| compound | space group | functional | net moment [μB/atom] |
|---|---|---|---|
| La2FeCoSn2N2 | P-4m2 | DFT-PBEsol | 0.36 |